Computed values

compound & symmetry & case & method & remark & result & measured \\
\hline
marcasite FeS2 & Pnnm & (010) surface, 8.1 Å film & PBE & doubtful & mean NN distance 2.184 Å; film thickness (nucleus to nucleus) 6.772 Å; shortest nearest-neighbor distance 2.119 Å & - \\
GeMg$_4$N$_8$SiSn$_2$ & P1, No. 1 & - & r2SCAN & - & highest Γ-point phonon frequency of the simulation cell 821.7 1/cm; E$_{mix}$ (ref. Mg$_2$SnGeN$_4$ and Mg$_2$SnSiN$_4$, both Pc) -0.260 meV atom⁻¹ & - \\
HfO$_4$Si & I4$_1$/amd, No. 141 & - & PBE & - & unit-cell edge length a 6.621 Å; c-axis lattice parameter 6.006 Å; mass density 6.826 g/cm³; mean NN distance 1.720 Å; mean Hf–neighbor distance (8 nearest neighbors) 2.199 Å & a = 6.573 Å (zircon type (hafnon), synthetic), density 7 g/cm³ (hafnon, zircon type) \\
GeSi$_5$W$_3$ & Cm, No. 8 & (010) face, slab thickness = 9.1 Å & PBE & - & electron work function 4.23 eV & - \\
AgNO$_2$ & Imm2, No. 44 & - & rVV10 & - & ΔH$_f$ -0.21 eV per atom & formation enthalpy -44.4 kJ/mol (298.15 K) \\
AlGa$_3$P$_4$ & P-43m, No. 215 & - & LDA & - & VRH shear modulus G 51.36 GPa; VRH-averaged elastic modulus E 129.8 GPa; c$_{11}$ 139.2 GPa; c$_{12}$ 68.07 GPa; c$_{44}$ 65.70 GPa & - \\
AsNa$_3$Se$_4$ & P-42$_1$c, No. 114 & - & PBE & - & B$_0$ 19 GPa & - \\
GdSb$_2$Y & R-3m, No. 166 & - & r2SCAN+D3(BJ) & doubtful & electronic DOS in a window of about ±0.2 eV centered on the Fermi energy 0.108 states/eV per atom; spin polarization ratio near the Fermi energy 19.08 % & - \\